First-principles data

Task: estimate the r2SCAN result for InHf4AsN2 in #187.
Answer: partial DOS of Hf 5d states at E_F per eV and Hf atom 0.48, partial DOS of In 5s states at E_F per eV and In atom 0.041, partial DOS of In 5p states at E_F per eV and In atom 0.26, partial DOS of As 4s states at E_F per eV and As atom 0.015, partial DOS of As 4p states at E_F per eV and As atom 0.071 and partial DOS of N 2p states at E_F per eV and N atom 0.064

Q: What does r²SCAN+rVV10 give for the calcium zirconium selenide Ca2ZrSe4 in #55?
A: The Zr NQCC (absolute value) is 23.6 MHz and the highest zero-field quadrupole resonance frequency of the Zr nuclei is 7.07 MHz.